Computed values

- Ge-O bond breaking by HCl(aq) in SiGe modeled as a GeH2(SiH3)-OH cluster, associative mechanism, 3 additional explicit waters, preformed etchant complex at 1 mol/L: r2SCAN-D4/SMD//B3LYP-D4 (remark: this method missed its lab check) G(reactant complex) − G(separated reactants) at 25 °C 9.4 kJ/mol, Gibbs free energy of the first transition state (Ge-Cl bond formation and 2 H transfers) relative to the separated reactants at 25 °C 23.1 kJ/mol, Gibbs free energy of the intermediate (adduct) relative to the separated reactants at 25 °C 2.7 kJ/mol, G_rel of the product complex (25 °C, reference: infinitely separated reactants) 0.5 kJ/mol
- H3PO4-assisted hydrolysis of the Si–N bond in the SiCN cluster model Si(CH3)3-NHSiH3 in aqueous solution, 1 M etchant, +3 explicit H2O, direct reaction, no adduct formed: ωB97M-V/C-PCM//B3LYP-D4 (remark: this method missed its lab check) G(reactant complex) − G(separated reactants) at 25 °C 26.2 kJ/mol, ΔG_TS vs. isolated reactants (Si–O formation + Si–N scission + H transfer, T = 25 °C) 63.7 kJ/mol, G_rel of the product complex (25 °C, reference: infinitely separated reactants) -17.7 kJ/mol
- the aqueous oxidation of the Si-H bond of Si(SiH3)3-H (a cluster model of silicon) by H2O2 with F⁻, 3 further explicit waters, etchant at 1 mol/L, its parts already together, multistep oxidation: PBE0-D3(BJ)/SMD//B3LYP-D4 (remark: this method missed its lab check) G(reactant complex) − G(separated reactants) at 25 °C 31.9 kJ/mol, free energy of the Si–F bond-forming transition state TS1 relative to the isolated reactants at 25 °C 75.4 kJ/mol, Gibbs free energy of the intermediate (adduct) relative to the separated reactants at 25 °C 55.4 kJ/mol, G(TS2) − G(separated reactants) for H–O bond making, Si–H and O–O bond breaking and H transfer at 25 °C 114.2 kJ/mol, G_rel of the product complex (25 °C, reference: infinitely separated reactants) -378.2 kJ/mol
- hydrolysis of the Si–O bond in the SiO2 cluster model Si(OH)3-OSiH3 by H2O in aqueous solution, extra explicit H2O: 4, medium: pure water, mechanism: associative: PBE0-D3(BJ)/SMD//B3LYP-D4 (remark: this method missed its lab check) G(reactant complex) − G(separated reactants) at 25 °C 8.6 kJ/mol, Gibbs free energy of the first transition state (Si-O bond formation and 2 H transfers) relative to the separated reactants at 25 °C 80.2 kJ/mol, G(first intermediate, adduct) − G(separated reactants) at 25 °C 76.5 kJ/mol, relative free energy at 25 °C of the adduct formed as the second intermediate, with the sum of the isolated reactants set to zero 76.7 kJ/mol, G_rel of the product complex (25 °C, reference: infinitely separated reactants) 21.2 kJ/mol
- aqueous cleavage of the B-O bond of B(OH)2-OSi(OH)3 (a cluster model of borosilicate glass) by water (helped by H2PO4⁻), 3 additional explicit water molecules, 1 M etchant, associative mechanism: r2SCAN-D4/SMD//B3LYP-D4 (remark: this method missed its lab check) G(reactant complex) − G(separated reactants) at 25 °C -0.8 kJ/mol, free energy of the B–O bond-forming transition state TS1 relative to the isolated reactants at 25 °C 18.2 kJ/mol, G(first intermediate, adduct) − G(separated reactants) at 25 °C 7.9 kJ/mol, Gibbs free energy of the second transition state (H transfer) relative to the separated reactants at 25 °C 4.3 kJ/mol, relative free energy at 25 °C of the adduct formed as the second intermediate, with the sum of the isolated reactants set to zero 5.9 kJ/mol, ΔG(isolated reactants → TS3) at 25 °C with B-O bond breaking and H transfer in TS3 18.5 kJ/mol
- the aqueous cleavage of the Si-O bond of Si(OSiH3)2F-OSiH3 (a cluster model of SiO2) by F⁻, 3 further explicit waters, etchant at 1 mol/L, associative path: PBE0-D3(BJ)/SMD//B3LYP-D4 (remark: this method missed its lab check) G(reactant complex) − G(separated reactants) at 25 °C 29.7 kJ/mol, free energy of the Si–F bond-forming transition state TS1 relative to the isolated reactants at 25 °C 42.2 kJ/mol, G(first intermediate, adduct) − G(separated reactants) at 25 °C 12.7 kJ/mol, free energy of the second transition state (formation of the Si–O bond) relative to the isolated reactants at 25 °C 47.7 kJ/mol, relative free energy at 25 °C of the adduct formed as the second intermediate, with the sum of the isolated reactants set to zero 47.8 kJ/mol, G(TS3, 3 H transfers) − ΣG(isolated reactants) at 25 °C 82.0 kJ/mol
- aqueous cleavage of the Si-H bond of Si(SiH3)(CH3)(OH)-H (a cluster model of silicon with carbon) by OH⁻, 3 additional explicit water molecules, 1 M etchant, associative mechanism: LC-ωPBE-D3(BJ)/SMD//B3LYP-D4 (remark: this method missed its lab check) G(reactant complex) − G(separated reactants) at 25 °C -3.4 kJ/mol, free energy of the Si–O bond-forming transition state TS1 relative to the isolated reactants at 25 °C 52.6 kJ/mol, Gibbs free energy of the intermediate (adduct) relative to the separated reactants at 25 °C 35.7 kJ/mol, ΔG(separated reactants → TS2) at 25 °C (2 H transfers with Si–H bond breaking) 56.4 kJ/mol, G_rel of the product complex (25 °C, reference: infinitely separated reactants) -75.4 kJ/mol
- Si-N bond breaking in silicon nitride (modeled by the cluster Si(NHSiH3)3-NH2) by H2O with assistance from 1,2-ethanediamine in aqueous solution, 3 additional explicit water molecules, 1 M etchant, associative mechanism: ωB97M-V/C-PCM//B3LYP-D4 (remark: this method missed its lab check) G(reactant complex) − G(separated reactants) at 25 °C 21.3 kJ/mol, Gibbs free energy difference ΔG at 25 °C of transition state 1 (Si-O formation accompanied by H transfer) with respect to the sum of the isolated reactants 70.3 kJ/mol, G(first intermediate, adduct) − G(separated reactants) at 25 °C 55.9 kJ/mol, Gibbs free energy of the second transition state (H transfer) relative to the separated reactants at 25 °C 67.4 kJ/mol, relative free energy at 25 °C of the adduct formed as the second intermediate, with the sum of the isolated reactants set to zero 23.5 kJ/mol, G_rel of the product complex (25 °C, reference: infinitely separated reactants) -27.8 kJ/mol
- cleavage of the Ge–Si bond by aqueous F⁻ in the Ge(SiH3)2F-SiH3 cluster model of SiGe, 1 M etchant, +3 explicit H2O, direct reaction, no adduct formed: ωB97M-V/SMD//B3LYP-D4 (remark: this method missed its lab check) G(reactant complex) − G(separated reactants) at 25 °C 23.1 kJ/mol, Gibbs energy of the transition state relative to the separated reactants (Ge-F forms, Ge-O forms, Ge-Si breaks and H transfer, 25 °C) 146.3 kJ/mol, G_rel of the product complex (25 °C, reference: infinitely separated reactants) 2.5 kJ/mol
- acid hydrolysis of the Al–O bond in the Al2O3 cluster model Al(OH)2(H2O)-OAl(OH)2(H2O) by aqueous H3O⁺, microsolvated by 3 additional H2O, c(etchant) = 1 mol/L, bond hydrolysis: r2SCAN-D4/SMD//B3LYP-D4 (remark: this method missed its lab check; includes the metal's uptake of water; the metal may hold too few waters; forms with a further bridge, which can be much lower, were left out) G(reactant complex) − G(separated reactants) at 25 °C -48.8 kJ/mol, transition-state Gibbs energy with respect to the separated reactants (Al–O scission, 25 °C) -1.0 kJ/mol, G_rel of the product complex (25 °C, reference: infinitely separated reactants) -19.0 kJ/mol
- the aqueous cleavage of the Si-Ge bond of Si(OSiH3)(GeH3)2-GeH3 (a cluster model of SiGe under its native oxide) by water, 3 further explicit waters, in pure water, direct path with no adduct: PBE0-D3(BJ)/SMD//B3LYP-D4 (remark: this method missed its lab check) G(reactant complex) − G(separated reactants) at 25 °C 24.2 kJ/mol, relative free energy of the first TS at 25 °C (Si–O formation, Si–Ge rupture and H transfer, separated reactants taken as zero) 84.4 kJ/mol, relative free energy of the post-cleavage intermediate carrying a new group on its center (25 °C, sum of isolated reactants set to zero) 68.4 kJ/mol, free energy of the second transition state (2 hydrogen transfers) with respect to the isolated reactants at 25 °C 68.8 kJ/mol, G_rel of the product complex (25 °C, reference: infinitely separated reactants) -45.0 kJ/mol
- H3PO4-aided breaking of the Si-Si bond by H2O under aqueous conditions in silicon modeled as the cluster Si(SiH3)F2-SiH3, 3 additional explicit water molecules, 1 M etchant, associative mechanism: LC-ωPBE-D3(BJ)/SMD//B3LYP-D4 (remark: this method missed its lab check) G(reactant complex) − G(separated reactants) at 25 °C 15.1 kJ/mol, Gibbs free energy difference ΔG at 25 °C of transition state 1 (Si-O formation accompanied by H transfer) with respect to the sum of the isolated reactants 55.2 kJ/mol, Gibbs free energy of the intermediate (adduct) relative to the separated reactants at 25 °C 36.6 kJ/mol, Gibbs free energy change from the separate reactants to transition state 2 (Si–Si bond rupture with 2 H transfers) at 25 °C 98.8 kJ/mol, G_rel of the product complex (25 °C, reference: infinitely separated reactants) -89.8 kJ/mol
- the aqueous cleavage of the Si-N bond of SiH(OH)2-NHSiH3 (a cluster model of silicon nitride) by acid hydrolysis with H3O⁺, 3 further explicit waters, etchant at 1 mol/L, associative path: r2SCAN-D4/SMD//B3LYP-D4 (remark: this method missed its lab check) G(reactant complex) − G(separated reactants) at 25 °C 25.3 kJ/mol, Gibbs free energy of the intermediate (adduct) relative to the separated reactants at 25 °C 18.2 kJ/mol, ΔG(separated reactants → TS2) for Si–N bond cleavage with transfer of hydrogen at 25 °C 20.4 kJ/mol, G_rel of the product complex (25 °C, reference: infinitely separated reactants) -35.0 kJ/mol
- cleavage of the Ga–P bond by aqueous OH⁻ in the Ga(OH)2(H2O)-PH2 cluster model of GaP, microsolvated by 6 additional H2O, c(etchant) = 1 mol/L, bond hydrolysis: PBE0-D3(BJ)/SMD//B3LYP-D4 (remark: this method missed its lab check; includes the metal's uptake of water; the metal may hold too few waters) G(reactant complex) − G(separated reactants) at 25 °C -62.1 kJ/mol, Gibbs energy of the first transition state relative to the separated reactants (Ga-P breaks, 25 °C) 22.5 kJ/mol, Gibbs energy of the intermediate relative to the separated reactants (with the bond broken and no new group other than water on the metal, 25 °C) 13.0 kJ/mol, G_rel of the product complex (25 °C, reference: infinitely separated reactants) -56.3 kJ/mol
- cleavage of the Si–O bond by aqueous F⁻ in the Si(OH)F2-OSiH3 cluster model of SiO2, no further explicit waters, etchant at 1 mol/L, associative path: ωB97M-V/C-PCM//B3LYP-D4 (remark: this method missed its lab check; with so few waters the separated reactants lie too high, so the etchant seems too reactive) G(reactant complex) − G(separated reactants) at 25 °C -59.5 kJ/mol, Gibbs free energy difference ΔG at 25 °C of transition state 1 (Si-F formation accompanied by H transfer) with respect to the sum of the isolated reactants -33.2 kJ/mol, Gibbs free energy of the intermediate (adduct) relative to the separated reactants at 25 °C -93.8 kJ/mol, ΔG(separated reactants → TS2) for Si–O bond cleavage with transfer of hydrogen at 25 °C 0.9 kJ/mol, G_rel of the product complex (25 °C, reference: infinitely separated reactants) -45.9 kJ/mol
- silicon nitride wet-etch step in which water, aided by H3PO4, cleaves the Si-N bond of the model cluster Si(OH)3-NHSi(OH)3 in aqueous solution, 3 additional explicit water molecules, 1 M etchant, associative mechanism: r2SCAN-D4/SMD//B3LYP-D4 (remark: this method missed its lab check) G(reactant complex) − G(separated reactants) at 25 °C 6.6 kJ/mol, free energy of the Si–O bond-forming transition state TS1 relative to the isolated reactants at 25 °C 35.9 kJ/mol, Gibbs free energy of the intermediate (adduct) relative to the separated reactants at 25 °C 15.2 kJ/mol, G_rel of the product complex (25 °C, reference: infinitely separated reactants) -54.0 kJ/mol
- Zr-O bond breaking by NH3(aq) in ZrO2 modeled as a Zr(OH)3-OZr(OH)3 cluster, plus 3 explicit H2O, etchant conc. 1 M, route beginning with attachment of the incoming group to the metal: r2SCAN-D4/SMD//B3LYP-D4 (remark: this method missed its lab check; includes the metal's uptake of water; the metal may hold too few waters; forms with a further bridge, which can be much lower, were left out) G(reactant complex) − G(separated reactants) at 25 °C -56.5 kJ/mol, free energy of the Zr–N bond-forming transition state TS1 relative to the isolated reactants at 25 °C -38.4 kJ/mol, Gibbs free energy change from the separated reactants to the bond-intact intermediate bearing a new non-water ligand on the metal center at 25 °C -85.7 kJ/mol, Gibbs free energy change ΔG on going from the separated reactants to the second TS (Zr–O scission) at 25 °C -26.2 kJ/mol, G_rel of the product complex (25 °C, reference: infinitely separated reactants) -41.4 kJ/mol
- aqueous reaction between HF and Si(OH)2F-H that breaks the Si–H bond, 3 additional explicit water molecules, 1 M etchant, associative mechanism: LC-ωPBE-D3(BJ)/SMD//B3LYP-D4 (remark: this method missed its lab check) G(reactant complex) − G(separated reactants) at 25 °C 18.8 kJ/mol, Gibbs free energy of the first transition state (Si-F bond formation and 2 H transfers) relative to the separated reactants at 25 °C 34.3 kJ/mol, Gibbs free energy of the intermediate (adduct) relative to the separated reactants at 25 °C 24.4 kJ/mol, free energy of the Si–H cleavage/H-transfer transition state TS2 at 25 °C relative to the reactants at infinite separation 75.3 kJ/mol, G_rel of the product complex (25 °C, reference: infinitely separated reactants) -74.2 kJ/mol
- the aqueous cleavage of the Si-Si bond of Si(OH)3-SiH2BH3⁻ (a cluster model of boron-doped silicon) by HF, 3 further explicit waters, etchant at 1 mol/L, associative path: ωB97M-V/C-PCM//B3LYP-D4 (remark: this method missed its lab check) G(reactant complex) − G(separated reactants) at 25 °C 15.7 kJ/mol, free energy of the Si–F bond-forming transition state TS1 relative to the isolated reactants at 25 °C 94.9 kJ/mol, Gibbs free energy of the intermediate (adduct) relative to the separated reactants at 25 °C 69.0 kJ/mol, Gibbs free energy change from the separate reactants to transition state 2 (Si–Si bond rupture with 2 H transfers) at 25 °C 178.7 kJ/mol, G_rel of the product complex (25 °C, reference: infinitely separated reactants) -127.3 kJ/mol
- the aqueous cleavage of the Si-F bond of Si(OH)3-F by OH⁻, 3 further explicit waters, etchant at 1 mol/L, associative path: r2SCAN-D4/SMD//B3LYP-D4 (remark: this method missed its lab check) G(reactant complex) − G(separated reactants) at 25 °C -28.9 kJ/mol, Gibbs free energy of the first transition state (Si-O bond formation and 2 H transfers) relative to the separated reactants at 25 °C 15.8 kJ/mol, Gibbs free energy of the intermediate (adduct) relative to the separated reactants at 25 °C -18.9 kJ/mol, Gibbs free energy change ΔG on going from the separated reactants to the second TS (Si–F scission) at 25 °C -12.4 kJ/mol, G_rel of the product complex (25 °C, reference: infinitely separated reactants) -44.7 kJ/mol
- the aqueous cleavage of the Si-O bond of Si(CH3)2(OH)-OSi(OH)3 (a cluster model of a low-k organosilicate) by HF with H3O⁺, 3 further explicit waters, etchant at 1 mol/L, its parts already together, direct path with no adduct: ωB97M-V/SMD//B3LYP-D4 (remark: this method missed its lab check) G(reactant complex) − G(separated reactants) at 25 °C 15.2 kJ/mol, G_rel of the TS (Si–F formation + Si–O scission + 3 H transfers, 25 °C, zero at isolated reactants) 77.2 kJ/mol, G_rel of the product complex (25 °C, reference: infinitely separated reactants) 5.8 kJ/mol
- In-Sb bond breaking by HCl(aq) in InSb modeled as an InCl2(H2O)-SbH2 cluster, 1 M pre-complexed etchant, +3 explicit H2O, new metal-ligand bond forms first: PBE0-D3(BJ)/SMD//B3LYP-D4 (remark: this method missed its lab check; includes the metal's uptake of water; the metal may hold too few waters) G(reactant complex) − G(separated reactants) at 25 °C 5.4 kJ/mol, free energy of the In–Cl bond-forming transition state TS1 relative to the isolated reactants at 25 °C 26.4 kJ/mol, Gibbs energy change at 25 °C from the separated reactants to the first intermediate (bond uncleaved, metal bearing a new group other than water) -17.4 kJ/mol, free energy of the second transition state (2 hydrogen transfers) with respect to the isolated reactants at 25 °C 60.8 kJ/mol, Gibbs free energy change at 25 °C from the separated reactants to the second intermediate, with the bond intact and a new non-water ligand on the metal center 32.5 kJ/mol, G_rel of the product complex (25 °C, reference: infinitely separated reactants) 25.9 kJ/mol
- the aqueous cleavage of the Si-N bond of Si(NHSiH3)3-NH2 (a cluster model of silicon nitride) by OH⁻ with N(CH3)4⁺, 3 further explicit waters, etchant at 1 mol/L, its parts already together, associative path: ωB97M-V/SMD//B3LYP-D4 (remark: this method missed its lab check) G(reactant complex) − G(separated reactants) at 25 °C 22.1 kJ/mol, free energy of the Si–O bond-forming transition state TS1 relative to the isolated reactants at 25 °C 49.2 kJ/mol, G(first intermediate, adduct) − G(separated reactants) at 25 °C 18.8 kJ/mol, Gibbs free energy of the second transition state (H transfer) relative to the separated reactants at 25 °C 37.1 kJ/mol, relative free energy at 25 °C of the adduct formed as the second intermediate, with the sum of the isolated reactants set to zero 5.4 kJ/mol, free energy at 25 °C of the third activated complex (cleavage of the Si-N bond) with the separated reactants taken as zero 6.0 kJ/mol
- H2F3⁻-mediated Si–N bond breaking in the Si(NHSiH3)2(OH)-NHSiH3 cluster model of silicon nitride in water, 3 additional explicit water molecules, 1 M etchant, associative mechanism: r2SCAN-D4/SMD//B3LYP-D4 (remark: this method missed its lab check) G(reactant complex) − G(separated reactants) at 25 °C 9.1 kJ/mol, free energy of the Si–F bond-forming transition state TS1 relative to the isolated reactants at 25 °C 35.8 kJ/mol, Gibbs free energy of the intermediate (adduct) relative to the separated reactants at 25 °C -2.6 kJ/mol, G_rel of the product complex (25 °C, reference: infinitely separated reactants) -54.1 kJ/mol
- Y–O scission reaction between HCl and a water-solvated yttrium silicate cluster (Y(OH)2(H2O)-OSi(OH)3), 1 M pre-complexed etchant, +3 explicit H2O, new metal-ligand bond forms first: ωB97M-V/C-PCM//B3LYP-D4 (remark: this method missed its lab check; includes the metal's uptake of water; the metal may hold too few waters; forms with a further bridge, which can be much lower, were left out) G(reactant complex) − G(separated reactants) at 25 °C -150.3 kJ/mol, free energy of the Y–Cl bond-forming transition state TS1 relative to the isolated reactants at 25 °C -143.2 kJ/mol, Gibbs free energy change from the separated reactants to the bond-intact intermediate bearing a new non-water ligand on the metal center at 25 °C -154.5 kJ/mol, Gibbs free energy change ΔG on going from the separated reactants to the second TS (Y–O scission) at 25 °C -117.8 kJ/mol, G_rel of the product complex (25 °C, reference: infinitely separated reactants) -112.5 kJ/mol
- aqueous cleavage of the Si-H bond of Si(OSiH3)2(SiH3)-H (a cluster model of silicon's native oxide) by F⁻, 3 additional explicit water molecules, 1 M etchant, associative mechanism: DLPNO-CCSD(T)/CBS//B3LYP-D4 plus ωB97M-V/SMD solvation (remark: this method missed its lab check) G(reactant complex) − G(separated reactants) at 25 °C 29.1 kJ/mol, Gibbs free energy of the intermediate (adduct) relative to the separated reactants at 25 °C 27.7 kJ/mol, free energy of the Si–H cleavage/H-transfer transition state TS2 at 25 °C relative to the reactants at infinite separation 83.2 kJ/mol, G_rel of the product complex (25 °C, reference: infinitely separated reactants) -58.8 kJ/mol
- the aqueous cleavage of the B-O bond of BF2-OSi(OH)3 (a cluster model of borosilicate glass) by water (helped by H3PO4), 3 further explicit waters, etchant at 1 mol/L, associative path: ωB97M-V/SMD//B3LYP-D4 (remark: this method missed its lab check) G(reactant complex) − G(separated reactants) at 25 °C 13.9 kJ/mol, G(first intermediate, adduct) − G(separated reactants) at 25 °C -17.5 kJ/mol, relative free energy at 25 °C of the adduct formed as the second intermediate, with the sum of the isolated reactants set to zero -5.8 kJ/mol, free energy at 25 °C of the third activated complex (cleavage of the B-O bond) with the separated reactants taken as zero 14.1 kJ/mol, G_rel of the product complex (25 °C, reference: infinitely separated reactants) -20.8 kJ/mol
- aqueous cleavage of the In-O bond of In(OH)2(H2O)-OSn(OH)3 (a cluster model of an oxide of In, Ga, Zn or Sn, such as IGZO or ITO) by water, model with 3 extra explicit waters, bond hydrolysis in pure water: LC-ωPBE-D3(BJ)/SMD//B3LYP-D4 (remark: this method missed its lab check; includes the metal's uptake of water; the metal may hold too few waters; forms with a further bridge, which can be much lower, were left out) G(reactant complex) − G(separated reactants) at 25 °C -73.8 kJ/mol, transition-state Gibbs energy with respect to the separated reactants (In–O scission, 25 °C) -38.1 kJ/mol, G_rel of the product complex (25 °C, reference: infinitely separated reactants) -43.0 kJ/mol
- Ge–O bond cleavage in Ge(OH)2F-OGe(OH)3 (a cluster model of GeO2) by H2O2 in aqueous solution with the reagent's O–O bond left intact, 3 additional explicit water molecules, 1 M etchant, associative mechanism: ωB97M-V/C-PCM//B3LYP-D4 (remark: this method missed its lab check) G(reactant complex) − G(separated reactants) at 25 °C 21.7 kJ/mol, Gibbs free energy difference ΔG at 25 °C of transition state 1 (Ge-O formation accompanied by H transfer) with respect to the sum of the isolated reactants 24.2 kJ/mol, G(first intermediate, adduct) − G(separated reactants) at 25 °C 30.4 kJ/mol, Gibbs free energy of the second transition state (H transfer) relative to the separated reactants at 25 °C 31.8 kJ/mol, relative free energy at 25 °C of the adduct formed as the second intermediate, with the sum of the isolated reactants set to zero 27.4 kJ/mol, free energy at 25 °C of the third activated complex (cleavage of the Ge-O bond) with the separated reactants taken as zero 34.3 kJ/mol
- the aqueous cleavage of the Si-N bond of Si(NH2)3-NHSi(CH3)3 (a cluster model of SiCN) by H3PO4, 3 further explicit waters, etchant at 1 mol/L, associative path: ωB97M-V/C-PCM//B3LYP-D4 (remark: this method missed its lab check) G(reactant complex) − G(separated reactants) at 25 °C -10.4 kJ/mol, free energy of the Si–O bond-forming transition state TS1 relative to the isolated reactants at 25 °C 22.2 kJ/mol, G(first intermediate, adduct) − G(separated reactants) at 25 °C 3.3 kJ/mol, relative free energy at 25 °C of the adduct formed as the second intermediate, with the sum of the isolated reactants set to zero -23.7 kJ/mol, Gibbs free energy change for forming the third intermediate (adduct) from the isolated reactants at 25 °C -34.1 kJ/mol, relative Gibbs energy of TS4 (hydrogen transfer, 25 °C, separated reactants taken as zero) -27.2 kJ/mol
- aqueous SiF3-H + HF2⁻ reaction (Si-H bond broken), 3 additional explicit water molecules, 1 M etchant, associative mechanism: ωB97M-V/SMD//B3LYP-D4 (remark: this method missed its lab check) G(reactant complex) − G(separated reactants) at 25 °C 29.6 kJ/mol, G(first intermediate, adduct) − G(separated reactants) at 25 °C -23.5 kJ/mol, ΔG(TS2) vs. separated reactants (Si–F formation, 2 H transfers, 25 °C) -4.7 kJ/mol, relative free energy at 25 °C of the adduct formed as the second intermediate, with the sum of the isolated reactants set to zero -15.3 kJ/mol, Gibbs energy of the third transition state relative to the separated reactants (Si-H breaks and H transfer, 25 °C) 0.6 kJ/mol, G_rel of the product complex (25 °C, reference: infinitely separated reactants) -140.8 kJ/mol
- the aqueous cleavage of the Si-O bond of Si(OH)F2-OSiH3 (a cluster model of SiO2) by water (helped by H2SO4), 3 further explicit waters, etchant at 1 mol/L, its parts already together, associative path: ωB97M-V/SMD//B3LYP-D4 (remark: this method missed its lab check) G(reactant complex) − G(separated reactants) at 25 °C 13.8 kJ/mol, free energy of the Si–O bond-forming transition state TS1 relative to the isolated reactants at 25 °C 51.3 kJ/mol, G(first intermediate, adduct) − G(separated reactants) at 25 °C 32.7 kJ/mol, free energy of the second transition state (2 hydrogen transfers) with respect to the isolated reactants at 25 °C 51.3 kJ/mol, relative free energy at 25 °C of the adduct formed as the second intermediate, with the sum of the isolated reactants set to zero 43.4 kJ/mol, free energy at 25 °C of the third activated complex (cleavage of the Si-O bond) with the separated reactants taken as zero 45.2 kJ/mol